gas-phase conversion of HfH₃F to HfH₄ via protonolysis by H₂ with release of HF by ωB97M-V//ωB97X-D3(BJ) (remark: this method missed its lab check on transition metals' reaction enthalpies) → ΔH of reaction at 298 K 241.7 kJ mol⁻¹, ΔG of reaction at 100 °C and 1 bar 238.5 kJ mol⁻¹, ΔG of reaction at 200 °C and 1 bar 237.9 kJ mol⁻¹, ΔG of reaction at 300 °C and 1 bar 237.3 kJ mol⁻¹, ΔG of reaction at 400 °C and 1 bar 236.9 kJ mol⁻¹
vapor-phase conversion of Ru(C₆H₆) into RuH(C₆H₆)(PH₂) via PH₃ oxidative addition by PW6B95-D3(BJ)//ωB97X-D3(BJ) (ωB97X-V for some structures) (remark: the same calculation in ωB97M-V missed its lab check on transition metals' reaction enthalpies) → ΔH of reaction at 298 K -206.2 kJ mol⁻¹
the gas-phase oxygen transfer RuH2(PF3)3 + N2O → RuH2(O)(PF3)3 + N2 by r2SCAN-D4//ωB97X-D3(BJ) (remark: the same calculation in ωB97M-V missed its lab check on transition metals' reaction enthalpies; a species has a lower, rearranged form; a species is a high-lying triplet, not what would really form) → ΔH of reaction at 298 K -49.7 kJ mol⁻¹
vapor-phase conversion of Rh(CH₂CHCH₂)(CO) into Rh(CH₂CHCH₂)(NH₂)₂(CO) via N₂H₄ oxidative addition by PW6B95-D3(BJ)//ωB97X-D3(BJ) (remark: the same calculation in ωB97M-V missed its lab check on transition metals' reaction enthalpies; a species has a lower, rearranged form) → ΔH of reaction at 298 K -96.3 kJ mol⁻¹
gas-phase conversion of MoOCl₃F to MoOCl₂F₂ via protonolysis by HF with release of HCl by ωB97M-V//ωB97X-D3(BJ) (remark: this method missed its lab check on transition metals' reaction enthalpies) → ΔH of reaction at 298 K -22.8 kJ mol⁻¹, ΔG of reaction at 100 °C and 1 bar -21.4 kJ mol⁻¹, ΔG of reaction at 200 °C and 1 bar -21.0 kJ mol⁻¹, ΔG of reaction at 300 °C and 1 bar -20.5 kJ mol⁻¹, ΔG of reaction at 400 °C and 1 bar -20.1 kJ mol⁻¹
gas-phase OA reaction Ir(C₂H₄)(acac) + CH₄ ⟶ IrH(C₂H₄)(acac)(CH₃), acac: acetylacetonate by PW6B95-D3(BJ)//ωB97X-D3(BJ) (remark: the same calculation in ωB97M-V missed its lab check on transition metals' reaction enthalpies) → ΔH of reaction at 298 K -81.7 kJ mol⁻¹
gas-phase conversion of Hf(CH₃O)₄ to Hf(CH₃O)₃(HCOO) via protonolysis by HCOOH with release of CH₃OH by PBE0-D3(BJ)//ωB97X-D3(BJ) (remark: the same calculation in ωB97M-V missed its lab check on transition metals' reaction enthalpies) → ΔH of reaction at 298 K -30.6 kJ mol⁻¹
gas-phase protolysis Sc(Me-amd)Cp2 + HCl → Sc(Me-amd)CpCl + CpH, Me-amd: N,N'-dimethylacetamidinate by ωB97M-V//ωB97X-D3(BJ) (remark: this method missed its lab check on transition metals' reaction enthalpies) → ΔH of reaction at 298 K -28.1 kJ mol⁻¹, ΔG of reaction at 100 °C and 1 bar -44.1 kJ mol⁻¹, ΔG of reaction at 200 °C and 1 bar -48.2 kJ mol⁻¹, ΔG of reaction at 300 °C and 1 bar -52.2 kJ mol⁻¹, ΔG of reaction at 400 °C and 1 bar -56.1 kJ mol⁻¹